Simulation summary

crystal; symmetry; case; theory; remark; E_form [eV]
WMo2CrN4; P-3m1; neutral Mo-on-Cr antisite, 32-atom cell, from the pure elements; DFT-r2SCAN; doubtful: it includes the strain energy of another functional's geometry; 0.20
Ga5Al3As8; P3m1; neutral As-on-Al antisite (site 3 of 3), 48-atom cell, from the pure elements; SevenNet-l3i5 (machine-learned potential); -; 1.39
GeSiCSn; P3m1; neutral Sn vacancy (site 2 of 3), 36-atom cell, from the pure elements; MACE-MPA-0 (machine-learned potential); -; -0.98
monoclinic Ge₂SiN₄; P2₁/m; neutral silicon-on-germanium antisite (site 1 of 2), relative to the pure elements, supercell of 28 atoms; DFT-PBE; -; -2.39